DFT results

r²SCAN+rVV10 predicts that a CuInP2S6-type monolayer of AgSbP2Se6 (relaxed from a polar start, dipole pointing down) (remark: it has no polar well) has a cell parameter a of 6.614 Å.